First-principles data

| Compound | Symmetry | System | Method | Result |
|---|---|---|---|---|
| Ti2AuAl3 | P63/mmc | - | r2SCAN | imaginary dielectric function ε_2 (interband only) at 0.5 eV 65; imaginary dielectric function ε_2 (interband only) at 0.75 eV 45; imaginary dielectric function ε_2 (interband only) at 1 eV 30; imaginary dielectric function ε_2 (interband only) at 1.25 eV 24; imaginary dielectric function ε_2 (interband only) at 1.5 eV 25; imaginary dielectric function ε_2 (interband only) at 2 eV 21 |
| HfTaCAs | P-6m2 | - | r2SCAN | C_abs/V of a small sphere in water (400–700 nm) 15 μm²/μm³; C_abs/V of a small sphere in water (700–1350 nm) 4.2 μm²/μm³ |
| BaFe₄InO₇ | P2₁ | - | HSE06 | max abs(m) in Fe atomic spheres 3.75 μB; max abs(m) in O atomic spheres 0.20 μB |
| AlHfIrV | F4̄3m | - | HSE06 | computed energy band gap 1.5 eV |
| CaF₈Na₂Np | I4̄m2 | Mössbauer hyperfine parameters of 237Np | r2SCAN | chemical isomer shift of neptunium with respect to NpAl₂ -5 mm/s |
| NaO₈Rb₃W₂ | P3̄m1 | - | r2SCAN | average partial charge on rubidium by Bader partitioning 0.88 e; average partial charge on sodium by Bader partitioning 0.90 e; average partial charge on tungsten by Bader partitioning 2.87 e; average partial charge on oxygen by Bader partitioning -1.16 e |
| O₆Pb₂TiZr | Cm | - | r2SCAN | average partial charge on lead by Bader partitioning 1.40 e; average partial charge on zirconium by Bader partitioning 2.66 e; average partial charge on titanium by Bader partitioning 2.29 e; average partial charge on oxygen by Bader partitioning -1.29 e |
| K2Mn(SO4)F3 | Pbcn | - | HSE06 | max abs(m) in Mn atomic spheres 3.25 μB |
| Br₂CaH₂O₂Sn | P3m1 | - | r2SCAN shifted to the HSE06 gap | RI at 589 nm (polarization ⊥ c) 2.09; refractive index along the c axis at 589 nm 2.18 |
| CaAu2Zn4 | P42/mnm | - | r2SCAN | E_form -0.4 eV per atom |
| C₇H₈KNO₃ | P2₁/c | - | r2SCAN+rVV10 | average partial charge on potassium by Bader partitioning 0.88 e; average partial charge on carbon by Bader partitioning 0.27 e; average partial charge on oxygen by Bader partitioning -1.29 e; average partial charge on nitrogen by Bader partitioning -1.25 e; average partial charge on hydrogen by Bader partitioning 0.29 e |
| Cl₆CuHgLi₂ | P1 | - | r2SCAN | shortest Cu–Cl distance 2.27 Å; shortest Hg–Cl distance 2.37 Å; shortest Li–Cl distance 2.43 Å |
| As₃Ba₂Pa | C2/m | - | r2SCAN+rVV10 | effective hole mass m_h parallel to [101̄] 0.71 m₀; effective hole mass m_h parallel to [101] 2.4 m₀; hole eff. mass (b direction) 3.1 m₀ |
| PaRbSe₄Tl₂ | P2/m | - | HSE06 | computed min. direct gap 1.71 eV; computed band gap with SOC 0.99 eV; computed smallest direct gap including spin–orbit coupling (SOC) 1.38 eV |
| Sc2Rh5BeB2 | P4/mbm | - | r2SCAN | incompressibility 209 GPa |
| Ge₁₀Li₈Nd₇ | Cmmm | - | r2SCAN | CIE L* 74; a* value 0.00; CIELAB yellow-blue coordinate b* 1; CIELAB chroma 1 |
| Tl2HgCl4 | Pbam | - | r2SCAN+rVV10 | a-axis hole mass m_h,a 1.3 m₀; hole eff. mass (b direction) 1.3 m₀; hole effective mass along [001] 1.4 m₀ |
| D022 Al₃Zr | - | - | r2SCAN | mean Bader atomic volume of zirconium 16.5 Å³; mean Bader atomic volume of aluminum 17.8 Å³ |
| KTlSiTe2S | C2/m | - | r2SCAN+rVV10 | E_form -0.7 eV per atom |
| HfO₆Sr₂V | C2/m | - | r2SCAN+U shifted to the HSE06 gap | computed excess of the optical onset over the energy gap 0.14 eV; direct absorption onset at α = 10 μm⁻¹ 4.32 eV; direct absorption coefficient at 589 nm 0.00 per μm; ideal solar cell efficiency η (thickness L = 0.5 μm, direct absorption) 8.4 % |
| FeMnPt₆ | P4/mmm | - | r2SCAN | incompressibility 237 GPa |
| La3Cu4Ga4 | Immm | - | r2SCAN | imaginary dielectric function ε_2 (interband only) at 0.5 eV 73; imaginary dielectric function ε_2 (interband only) at 0.75 eV 47; imaginary dielectric function ε_2 (interband only) at 1 eV 37; imaginary dielectric function ε_2 (interband only) at 1.25 eV 25; imaginary dielectric function ε_2 (interband only) at 1.5 eV 16; imaginary dielectric function ε_2 (interband only) at 2 eV 9.5 |
| C₁₂H₁₅N₃S₂ | Cc | - | r2SCAN+rVV10 | incompressibility 12 GPa |
| Cd₂PbTh | P4/mmm | - | r2SCAN | mean Bader atomic volume of thorium 25.8 Å³; mean Bader atomic volume of cadmium 25.2 Å³; mean Bader atomic volume of lead 30.6 Å³ |
| Au₃InPd₄ | I4/mmm | - | r2SCAN | Fermi-level density of states 0.17 per eV per atom |
| BaCu | Pnma | - | r2SCAN | hyperbolic window width 0.00 eV; ⟨ε_2^inter⟩ (800–2500 nm) 31 |
| Bi3InO6 | R-3 | - | r2SCAN | electron DOS effective mass 1.8 m₀; effective DOS N_c (T = 300 K) 6.2e+19 per cm³; energy separation between the two lowest conduction bands 0.29 eV; hole effective mass 3.5 m₀; m_h* (DOS) 9.2 m₀; valence-band effective DOS at 300 K 7e+20 per cm³ |
| FeSi₂Ti₂ | C2/m | - | r2SCAN | elastic tensor component C11 274 GPa; elastic tensor component C12 122 GPa; elastic tensor component C13 43.4 GPa; elastic tensor component C22 252 GPa; elastic tensor component C23 93.8 GPa; elastic tensor component C33 302 GPa |
| CuEuO₆Se₂ | C2/c | - | r2SCAN | net magnetization 0.6 μ_B/atom |
| PtSnZn | Pnma | - | r2SCAN | E_form -0.5 eV per atom |
| As₂Rh₃Sr₂ | C2/m | - | r2SCAN | shear modulus μ 28.4 GPa; elastic modulus (E) 76.1 GPa; Poisson's ratio ν 0.34; calculated density 7.22 g cm⁻³; bulk modulus B 77.9 GPa; universal anisotropic index 1.0 |
| half-Heusler InLiSn | - | - | r2SCAN | shear modulus μ 24.4 GPa; elastic modulus (E) 60.8 GPa; Poisson's ratio ν 0.25; calculated density 5.28 g cm⁻³; bulk modulus B 40.2 GPa; universal anisotropic index 0.70 |